At the PBEsol ΔSCF on r2SCAN+rVV10 geometries level, a Hf atom (in HfI3; bonded to 3 I, and to 3 O of the surface) of the adsorbed product of the step O-H* + HfI4 → O-HfI3* + HI on OH-terminated m-HfO2(-111) (terminal OH: 2.3 nm⁻², bridging OH: 2.3 nm⁻²) (adsorbed at a surface density of 0.76 × 10¹⁴ per cm²) (remark: its lab check passed, but had no case like this; the product may have lower forms; less sure for a transition metal in a compound) shows a ΔBE(Hf 4f7/2) vs. the substrate peak of 0.30 eV.